DFT-r2SCAN run on Al24SnGe4TcO48 in #5, element: Tc finished: principal component of the electric field gradient at the technetium nucleus = -9.14 10²¹ V/m², EFG asymmetry parameter η at Tc = 0.15, quadrupole coupling of ⁹⁹Tc = 28.52 MHz, frequency of ⁹⁹Tc's highest NQR line = 4.74 MHz